Calculated properties

zircon-type HfSiO4, (S_O–V_O) defect complex, in the lowest form on its migration path by DFT (PBEsol) (remark: not checked against measurements) → lowest principal value of the elastic dipole (positive if it expands the crystal) (charge 0) 0.2 eV, middle principal value of the elastic dipole (positive if it expands the crystal) (charge 0) 5.3 eV, highest principal value of the elastic dipole (positive if it expands the crystal) (charge 0) 21.5 eV
B1 MgO, (C_O–V_O) defect complex, in the lowest form on its migration path by DFT (PBEsol) (remark: a rival form or path lies close; not checked against measurements) → lowest principal value of the elastic dipole (positive if it expands the crystal) (charge -2, Fermi level at the valence band top) 15.9 eV, middle principal value of the elastic dipole (positive if it expands the crystal) (charge -2, Fermi level at the valence band top) 17.5 eV, highest principal value of the elastic dipole (positive if it expands the crystal) (charge -2, Fermi level at the valence band top) 17.9 eV
wurtzite GaN (P63mc), Fe on Ga's site next to Si on Ga's site, in its lowest form at each charge by DD-r²SCAN (remark: not checked against measurements) → lowest principal value of the elastic dipole (positive if it expands the crystal) (charge +1, Fermi level at the valence band top) -7.7 eV, middle principal value of the elastic dipole (positive if it expands the crystal) (charge +1, Fermi level at the valence band top) -4.2 eV, highest principal value of the elastic dipole (positive if it expands the crystal) (charge +1, Fermi level at the valence band top) -3.2 eV
B4 ZnO, Te_O, in its lowest form at each charge by DD-r²SCAN (remark: not checked against measurements) → lowest principal value of the elastic dipole (positive if it expands the crystal) (charge +1, Fermi level at the valence band top) 17.8 eV, middle principal value of the elastic dipole (positive if it expands the crystal) (charge +1, Fermi level at the valence band top) 23.9 eV, highest principal value of the elastic dipole (positive if it expands the crystal) (charge +1, Fermi level at the valence band top) 23.9 eV
2H-AlN, (Be_Al–Zr_Al) defect complex, in its lowest form at each charge by DFT (r2SCAN) (remark: not checked against measurements) → lowest principal value of the elastic dipole (positive if it expands the crystal) (charge -1, Fermi level at the valence band top) -4.2 eV, middle principal value of the elastic dipole (positive if it expands the crystal) (charge -1, Fermi level at the valence band top) 11.9 eV, highest principal value of the elastic dipole (positive if it expands the crystal) (charge -1, Fermi level at the valence band top) 16.1 eV
bixbyite In2O3, (Ga_In–F_i) defect complex, in its lowest form at each charge by DFT (r2SCAN) (remark: not checked against measurements) → lowest principal value of the elastic dipole (positive if it expands the crystal) (charge -1, Fermi level at the valence band top) -5.6 eV, middle principal value of the elastic dipole (positive if it expands the crystal) (charge -1, Fermi level at the valence band top) -1.6 eV, highest principal value of the elastic dipole (positive if it expands the crystal) (charge -1, Fermi level at the valence band top) 0.5 eV
anatase TiO2 (#141), (Al_Ti–Y_Ti) defect complex, in its lowest form at each charge by hybrid DFT (HSE06) (remark: not checked against measurements) → lowest principal value of the elastic dipole (positive if it expands the crystal) (charge 0) 12.3 eV, middle principal value of the elastic dipole (positive if it expands the crystal) (charge 0) 19.1 eV, highest principal value of the elastic dipole (positive if it expands the crystal) (charge 0) 21.5 eV
sapphire (Al2O3), (F_O–Ge_Al) defect complex, in its lowest form at each charge by DD-r²SCAN (remark: the pair may not be bound; not checked against measurements) → lowest principal value of the elastic dipole (positive if it expands the crystal) (charge +2, Fermi level at the valence band top) -1.3 eV, middle principal value of the elastic dipole (positive if it expands the crystal) (charge +2, Fermi level at the valence band top) 3.6 eV, highest principal value of the elastic dipole (positive if it expands the crystal) (charge +2, Fermi level at the valence band top) 17.6 eV
monoclinic ZrO2 (P21/c), Cl on O's site next to Mg on Zr's site, in its lowest form at each charge by DD-r²SCAN (remark: the supercell may bias an open shell's anisotropy; unreliable, as a carrier is only weakly bound; not checked against measurements) → lowest principal value of the elastic dipole (positive if it expands the crystal) (charge -2, Fermi level at the valence band top) 4.1 eV, middle principal value of the elastic dipole (positive if it expands the crystal) (charge -2, Fermi level at the valence band top) 13.9 eV, highest principal value of the elastic dipole (positive if it expands the crystal) (charge -2, Fermi level at the valence band top) 18.6 eV
o-HfO2 (#29), (Al_Hf–Si_Hf) defect complex, in its lowest form at each charge by DFT (r2SCAN) (remark: not checked against measurements) → lowest principal value of the elastic dipole (positive if it expands the crystal) (charge -3, Fermi level at the valence band top) 2.5 eV, middle principal value of the elastic dipole (positive if it expands the crystal) (charge -3, Fermi level at the valence band top) 14.0 eV, highest principal value of the elastic dipole (positive if it expands the crystal) (charge -3, Fermi level at the valence band top) 24.1 eV
rhombohedral LaAlO3, Co_Al, in its lowest form at each charge by hybrid DFT (HSE06) (remark: rough, as the host's stress is far from linear; the supercell may bias an open shell's anisotropy; a doubtful electronic state; not checked against measurements) → lowest principal value of the elastic dipole (positive if it expands the crystal) (charge +1, Fermi level at the valence band top) -1.4 eV, middle principal value of the elastic dipole (positive if it expands the crystal) (charge +1, Fermi level at the valence band top) -0.5 eV, highest principal value of the elastic dipole (positive if it expands the crystal) (charge +1, Fermi level at the valence band top) -0.5 eV
zinc-blende GaAs (#216), (Zn_Ga–H_i) defect complex, in its lowest form at each charge by DD-r²SCAN → lowest principal value of the elastic dipole (positive if it expands the crystal) (charge 0) 4.0 eV, middle principal value of the elastic dipole (positive if it expands the crystal) (charge 0) 4.0 eV, highest principal value of the elastic dipole (positive if it expands the crystal) (charge 0) 5.8 eV